First-principles data

crystal  symmetry  case  method  result
Pd6PH2  Pmma  spin-orbit: if heavy  r²SCAN  ω_log (r2SCAN, with any SOC correction) 24.2 meV; intrinsic London penetration depth from r²SCAN, with any correction for spin-orbit coupling 59 nm; ξ_clean (r²SCAN, incl. spin-orbit coupling correction, if any) 58 nm; relative spread of the superconducting gap over the Fermi surface (r2SCAN, with any SOC correction) 156 %; product λ⟨ω²⟩ of EPC constant and mean square phonon frequency in r2SCAN, with any SOC correction 873 meV²
ScZr2  Immm  spin-orbit: if heavy  r²SCAN  ω_log (r2SCAN, with any SOC correction) 13.3 meV; intrinsic London penetration depth from r²SCAN, with any correction for spin-orbit coupling 68 nm; ξ_clean (r²SCAN, incl. spin-orbit coupling correction, if any) 25 nm; relative spread of the superconducting gap over the Fermi surface (r2SCAN, with any SOC correction) 53 %; product λ⟨ω²⟩ of EPC constant and mean square phonon frequency in r2SCAN, with any SOC correction 212 meV²
NiZnGe  F-43m  spin-orbit: if heavy  r²SCAN  ω_log (r2SCAN, with any SOC correction) 14.0 meV; intrinsic London penetration depth from r²SCAN, with any correction for spin-orbit coupling 29 nm; ξ_clean (r²SCAN, incl. spin-orbit coupling correction, if any) 1729 nm; product λ⟨ω²⟩ of EPC constant and mean square phonon frequency in r2SCAN, with any SOC correction 133 meV²
Nb12RhGe3  Fm-3  spin-orbit: if heavy  r²SCAN  ω_log (r2SCAN, with any SOC correction) 17.4 meV; intrinsic London penetration depth from r²SCAN, with any correction for spin-orbit coupling 124 nm; ξ_clean (r²SCAN, incl. spin-orbit coupling correction, if any) 10 nm; relative spread of the superconducting gap over the Fermi surface (r2SCAN, with any SOC correction) 31 %; product λ⟨ω²⟩ of EPC constant and mean square phonon frequency in r2SCAN, with any SOC correction 355 meV²